Computed values

Calculations on Mg2Ni3Si Laves phase with WC yield a DOS near E_F (about ±0.4 eV) of 0.444 states/eV per atom.